First-principles data

the gas-phase ligand exchange InF3 + Si(CH3)3(N(CH3)2) → In(N(CH3)2)F2 + SiF(CH3)3 / ωB97M-V//ωB97X-D3(BJ) / Eckart κ(T) for the highest transition state at T = 100 °C 1 / Eckart κ(T) for the highest transition state at T = 200 °C 1 / Eckart κ(T) for the highest transition state at T = 300 °C 1 / Eckart κ(T) for the highest transition state at T = 400 °C 1